Crystal  Space group  System  Functional  Remark  Result
intermetallic CaAlLaAg  No. 99  -  HSE  doubtful  density of states within about 0.2 eV of the Fermi level 0.453 states/eV per atom; mean Fermi velocity 3.381 10⁵ m/s
ScGaCO  P63mc  on the lattice of ScAlCO  DD-PBE0  -  calculated band gap 2.0 eV
zirconium ruthenium silicide (ZrRu₂Si₂)  No. 139  -  OFR2  doubtful: it includes the strain energy of another functional's geometry  formation energy -0.8 eV/atom
Ba2MgCdAu4Zn4  C2/m  -  HISS  -  calculated band gap 0.0 eV
Sb₄Se₂S  No. 166  at 1.5 GPa  LDA  -  lowest optical phonon at the zone centre (negative if imaginary) 46.40 cm⁻¹
CsTlCaBrI₃  No. 44  -  LDA  without LO-TO splitting  highest zone-center phonon frequency 264 cm-1
yttrium cobalt fluoride (YCoF₆)  No. 148  on the lattice of InCoF6  MACE-MPA-0 (machine-learned potential)  without LO-TO splitting  highest zone-center phonon frequency 507 cm-1
CaRhSi  P4/nmm  -  HSE  -  formation energy -0.9 eV/atom